DFT results

- transition state for diffusion of O into the Si-terminated C49-TiSi2(021) surface, axes a < c < b, the most weakly bound atom of an adsorbed layer of 4.9 O atoms/nm² (4 per cell), with the others left on the surface, between its most stable site on the surface and that up to 2.37 Å deep: rev-vdW-DF2 (remark: the real surface would probably be partly covered by its own adatoms) lower of the two O vibrational frequencies perpendicular to the path (host atoms fixed) 264 cm-1, higher frequency of the two O modes orthogonal to the reaction coordinate in a rigid host 672 cm-1
- transition state for O penetration into the Ti(0001) surface, 1.9 O atoms per nm², between the lowest-energy site up to 2.15 Å below the surface and the lowest-energy site 2.15–4.3 Å below it: rev-vdW-DF2 (remark: magnetic, but relaxed without spin) lower of the two O vibrational frequencies perpendicular to the path (host atoms fixed) 405 cm-1, higher frequency of the two O modes orthogonal to the reaction coordinate in a rigid host 549 cm-1
- atomic oxygen incorporated interstitially just below the (111)-oriented Ir surface, 9 O adatoms per cell (15.5 nm⁻²), the most weakly bound one moved to its preferred site between 2.15 and 4.3 Å deep while the rest remain adsorbed: rev-vdW-DF2 ν_min(O) (lowest of 3 modes, fixed host) 640 cm-1, middle of the three vibrational frequencies of O (host atoms fixed) 645 cm-1, vibrational wavenumber of O in the frozen host (highest of its three modes) 652 cm-1
- O occupying an interstitial site under the Si-terminated (10-11) surface of hex-MoSi2, oxygen overlayer of 9.8 atoms/nm² (7 per cell), most loosely bound atom at its most stable interstitial site within a depth of 2.15 Å, others left adsorbed: rev-vdW-DF2 (remark: the layer reconstructs the surface, and other reconstructions may be lower; a whole plane shifted sideways, so it may depend on the slab's size; metastable, as a structure with a displaced host atom lies lower) ν_min(O) (lowest of 3 modes, fixed host) 309 cm-1, middle of the three vibrational frequencies of O (host atoms fixed) 617 cm-1, vibrational wavenumber of O in the frozen host (highest of its three modes) 787 cm-1
- O/RuAl(100) (Al-terminated surface), least tightly bound of 4 adsorbed O per cell (5.6 per nm²), on its energetically most favorable site, with the others kept on the surface: rev-vdW-DF2 ν_min(O) (lowest of 3 modes, fixed host) 193 cm-1, middle of the three vibrational frequencies of O (host atoms fixed) 457 cm-1, vibrational wavenumber of O in the frozen host (highest of its three modes) 556 cm-1